Calculated properties

PET-OMat-S (machine-learned potential) run on GaMg2Ge (R3m) finished: lowest Γ-point phonon frequency excluding acoustic modes (imaginary reported as negative) = 97.97 1/cm
DFT-PBEsol run on Lu4O4HF3 (Pm) finished: Hill shear modulus = 64.85 GPa, Hill-averaged Young's modulus = 169.4 GPa, max. Γ phonon freq. (computed cell) = 1004 1/cm, excess enthalpy over a mechanical mixture of R-3m LuOH and R-3m LuOF = 7.468 meV atom⁻¹, isotropic Poisson ratio (VRH) = 0.306, v_L (polycrystal) = 4.979 km s⁻¹
DFT (r2SCAN) run on TaNb3As2P2 (Cm), -2.4% biaxial strain in the (001) plane finished: lowest Γ-point phonon frequency excluding acoustic modes (imaginary reported as negative) = 140.4 1/cm
DFT (LDA) run on NiAu7 (Fm-3m) finished: average DOS within approximately ±0.2 eV of the Fermi level = 0.394 states/eV per atom
DFT (r2SCAN) run on SrCs2I3Cl (Immm) finished: density = 3.596 g/cm³, average nearest-neighbour interatomic distance = 3.290 Å, unit-cell edge length a = 5.631 Å, unit cell dimension b = 6.363 Å, lattice parameter c = 19.84 Å, ⟨d⟩ from the Sr site to its 2 NNs = 2.816 Å
r2SCAN-L run on CaGe (Cmcm) finished: volume = 24.4 Å3/atom
DFT (r2SCAN) run on Au2AsPS8 (C2) finished: harmonic mean of the directional hole effective masses = 1.683 m_0
SevenNet-0 (machine-learned potential) run on AlGa3PN3 (Pm), -1.6% axial strain in the [100] direction finished: volume = 13.4 Å3/atom
DFT (r2SCAN) run on WTa2Si2 (P4/mbm) finished: bulk resistivity at room temperature = 40.3 micro-ohm cm
hybrid DFT (HSE06) run on Zn4Cd2S3Se3 (P3m1) finished: volume = 23.3 Å3/atom
DFT-PBEsol run on GaAlO2 (Cc) finished: heat of formation = -2.04 eV atom⁻¹
r2SCAN+rVV10 run on Zn3HgMg2S6 (P3m1) finished: harmonic mean of the directional hole effective masses = 0.584 m_0